Calculated properties

According to HSE06+D3, an atomically thin sheet of GaSe2 (P-1) (1 layer) has an average nearest-neighbour interatomic distance of 2.377 angstrom, an out-of-plane distance between the outermost atoms of 2.972 angstrom, an a-axis lattice constant of 3.839 angstrom and a unit-cell edge length b of 7.814 angstrom.
According to r²SCAN, the (010) surface of NiAu5Cu6 (Cmmm) (17.5 Å film) has an average nearest-neighbour interatomic distance of 2.600 angstrom, a distance between the top and bottom atomic planes of the slab of 15.82 angstrom and a smallest interatomic separation of 2.515 angstrom.
At the GGA-PBEsol level, the (11-20) surface of Na4HgP2 (R-3m) (12.4 Å film) shows an average nearest-neighbour interatomic distance of 2.641 angstrom, a distance between the top and bottom atomic planes of the slab of 9.991 angstrom and a smallest interatomic separation of 2.382 angstrom.
According to HSE06+D3, an atomically thin sheet of Y2CBr2 (R-3m) (2 layers) has an average nearest-neighbour interatomic distance of 2.675 angstrom, an out-of-plane distance between the outermost atoms of 16.39 angstrom and an avg. interlayer spacing of 9.905 angstrom.
According to r²SCAN, the (100) surface of SrAg2GeSi (I4mm) (6.6 Å film) has an average nearest-neighbour interatomic distance of 2.626 angstrom, a distance between the top and bottom atomic planes of the slab of 4.800 angstrom and a smallest interatomic separation of 2.333 angstrom.
At the r²SCAN level, the (11-20) surface of La2Cu2GeSn (P-6m2) (4.4 Å film) shows an average nearest-neighbour interatomic distance of 2.633 angstrom, a distance between the top and bottom atomic planes of the slab of 2.777 angstrom and a smallest interatomic separation of 2.399 angstrom.
At the GGA-PBEsol level, the (001) surface of La2PdNiCu (P21/m) (14.0 Å film) shows an average nearest-neighbour interatomic distance of 2.628 angstrom, a distance between the top and bottom atomic planes of the slab of 12.05 angstrom and a smallest interatomic separation of 2.368 angstrom.
According to HSE, the (010) surface plane of Ca2ZrO4 (Pbam) (9.8 Å film) has an average nearest-neighbour interatomic distance of 2.129 angstrom, a distance between the top and bottom atomic planes of the slab of 8.480 angstrom and a smallest interatomic separation of 2.032 angstrom.